Calculated properties

PET-OMat-S (machine-learned potential) run on MnGeS2 (space group Pmmm) finished: θD from the mean sound velocity = 380.9 K
r²SCAN run on B2NAs (space group P-4m2) finished: θD from the mean sound velocity = 950.9 K
MACE-MPA-0 (machine-learned potential) run on CdSnAs2 (space group R-3m) finished: θD from the mean sound velocity = 220.7 K; vs experimental value: CdSnAs2 (I-42d): Debye temperature 223 K (from elastic constants)
PBE run on ordered Ba0.5Sr0.5HfO3 (space group Cmmm) finished: θD from the mean sound velocity = 473.2 K
SevenNet-0 (machine-learned potential) run on ordered Ga0.125In0.875N (space group Pmm2) finished: θD from the mean sound velocity = 373.4 K
PET-MAD-S 1.6 (machine-learned potential) run on ordered AlP0.4As0.4Sb0.2 (space group Imm2) finished: θD from the mean sound velocity = 397.1 K
PBE run on LiSbS2 (space group P-3m1) finished: θD from the mean sound velocity = 288.8 K
PBE run on HfZrN2 (space group P4/mmm) finished: θD from the mean sound velocity = 550.2 K
PBE run on HgBe2SeTe2 (space group I-4m2) finished: θD from the mean sound velocity = 238.5 K
r²SCAN run on CsMgBi (space group P4/nmm) finished: θD from the mean sound velocity = 139.3 K
MACE-MPA-0 (machine-learned potential) run on HfSi2 (space group Immm) (remark: doubtful: it relaxed to a cell whose proportions differ from the given one's by over 8%) finished: θD from the mean sound velocity = 321.1 K
PBE run on inverse spinel magnesium orthostannate (space group Imma) finished: θD from the mean sound velocity = 556.3 K